Within DFT (PBE), Ni3Al4 [C2/m] is found to have a mean atomic volume of 14.5 Å^3/atom.

Within TPSS, Mg3Si2GeP6 [P31m, no. 157] (remark: doubtful: the average over energy may be far from the value at the Fermi level itself, and can even change the other way) is found to have an average DOS within approximately ±0.4 eV of the Fermi level of 0.194 states/eV per atom.

A neutral nitrogen vacancy (site 2 of 4) in Nb5TaN6 [Pmm2, no. 25] (periodic cell with 24 atoms) was studied in DFT (PBEsol), where its average outward displacement of the defect's nearest neighbors equals 0.015 angstrom and its greatest distance moved by any host atom equals 0.015 angstrom.

A neutral zirconium vacancy in Ni5Zr [F-43m, no. 216] (zirconium-rich, 24 atoms/cell) was studied in DFT-LDA, where its ΔEf equals 6.16 eV.

Within DFT (PBE), the (100) surface of ZrHfO4 [I-4m2] (8.0 Å film) is found to have a surface energy γ of 0.91 J m⁻².

Phosphorus incorporated on the tellurium sublattice in a sheet of BiSbSe2Te (substitution level 1/7) was studied in r2SCAN meta-GGA, where its a-axis lattice constant equals 4.166 angstrom, its z_max − z_min of the atomic positions equals 7.359 angstrom, its ⟨d⟩ from the doped site to its 6 NNs equals 3.084 angstrom and its relative change in area per atom equals -1.039 %.

Within WC, a neutral tin vacancy in PbSnSSe [R3m, no. 160] (periodic cell with 28 atoms) is found to have a computed HOMO-LUMO gap of 0.000 eV.

Al4In4Sc3YN12 [P3m1, no. 156] was studied in PBE0+D3(BJ), where its computed band gap equals 3.56 eV.